Calculated properties

AgPbI3 (Cmcm) by PBEsol => directional harmonic mean hole mass ⟨1/m$_{h}$*⟩⁻¹ 0.521 m_e